Computed values

Sb substituting for Se (site 2 of 3) in ZnIn2SSe3 [P1] (1 in 15) was studied in DFT-LDA (remark: doubtful: it includes the strain energy of another functional's geometry), where its ΔE_sub equals 1.84 eV.
Within OFR2, a Sb atom occupying a Bi lattice site (Sb(Bi)) (site 2 of 2) in BaBiO₃ (barium bismuthate) [P1̄] (1 out of 6) (remark: doubtful: it includes the strain energy of another functional's geometry) is found to have a ΔE_sub of -2.08 eV.
Within MS-PBEl, the neutral K vacancy (V(K)) in K₂NaRhH₆ [P3̄m1] (30 atoms per supercell) is found to have a net μ_spin per cell of 1 Bohr magnetons and a maximum site-projected spin moment of 0.203 Bohr magnetons.
Ba₃HfSn₂O₉ [P3̄m1] was studied in SevenNet-0+D3(BJ) (machine-learned potential), where its c44 equals 90.05 GPa and its ν_VRH equals 0.251.
The neutral C vacancy (V(C)) (site 2 of 2) in Hf₆C₃N₂O [P1̄] (36-site supercell, all Δμ = 0 relative to the elemental phases) was studied in r2SCAN+D3(BJ)+SOC (remark: doubtful: it includes the strain energy of another functional's geometry), where its defect formation enthalpy ΔH_f equals 2.98 eV.
Within PET-OMAD-S+D3(BJ) (machine-learned potential), GaAl₂PSb₂ [Imm2] is found to have a cell volume per atom of 24.9 Å3/atom.
Within r2SCAN meta-GGA, the neutral Sb vacancy (V(Sb)) (next to 1 Al and 3 In) in InAl₂As₂Sb [P3m1] (48 atoms per supercell) (remark: doubtful) is found to have a net μ_spin per cell of 0.354 Bohr magnetons and a maximum site-projected spin moment of 0.050 Bohr magnetons.
Within LAK, Sn₂O₃ (tin sesquioxide) [R3̄] is found to have a calculated E_g of 2.59 eV.
A Rh atom occupying a Co lattice site (Rh(Co)) in a sheet of CoAlCl₆ (1 out of 4) was studied in DFT-LDA, where its valence band maximum below the vacuum level equals 6.71 eV.
In₃Bi₃Se₇S [R3m] was studied in PET-OMAD-S (machine-learned potential), where its bulk modulus K equals 49 GPa.
Within DFT (PBEsol), a slab model of the (100) surface of CaMgSb₂ (approximately 9 Å in thickness, {100}-oriented with respect to the parent tetragonal axes) is found to have a lattice parameter a of 4.371 Å, a unit cell dimension b of 11.15 Å, an average distance from each atom to its closest neighbor of 2.904 Å and a thickness between the outermost atoms of 6.685 Å.
Within r2SCAN meta-GGA, neutral antisite Cu on the As sublattice (Cu(As)) in Rb₂KCu₃As₂ [R3̄m] (32 atoms per supercell) is found to have an avg. 1NN radial relaxation around the defect (+ outward, − inward) of 0.073 Å and a maximum displacement of a host atom from its unrelaxed position of 0.585 Å.